Simulation summary

1. reaction Si2H6* → 2 SiH3* on Co/Si-terminated CoSi(100) precovered with 8.5 Cl per nm², slab area 1.17 × 10⁻¹⁴ cm² per cell: RPBE//rev-vdW-DF2 (remark: not checked against measurements; the surface itself rearranges; it may split as it lands) energy of reaction with all species adsorbed separately 1.76 eV
2. Ir diffusion in bulk hcp Ru: RPBE (remark: the same calculation in r2SCAN missed its lab check) ΔE_sub of Ir relative to the most stable Ir state there 0.00 eV, relative energy of the substitutional Ir–vacancy pair on Ru sites, referenced to the most stable Ir state there 2.62 eV